wurtzite gallium nitride [P63mc], interstitial titanium atom, charge +3, spin 1/2, about Cs symmetry, nucleus: Ga with 4 N at 1.83 to 2.21 Å, 1 Ti at 2.46 Å and 3 Ga at 2.63 to 2.72 Å, 2.46 Å from the atom with the most spin
functional: r²SCAN on HSE06 geometries
⁶⁹Ga quadrupole coupling constant: -56.4 MHz
local spin population from Voronoi analysis: 0.040 electrons